Calculated properties

## NiNbP<sub>2</sub> (P6<sub>3</sub>/mmc)
DFT-PBEsol results
bulk modulus K: 198 GPa

## CsRbLi<sub>4</sub>BiSb (Pmm2)
mBJ results
remark: doubtful
reciprocal of the direction-averaged inverse hole effective mass: 0.447 m0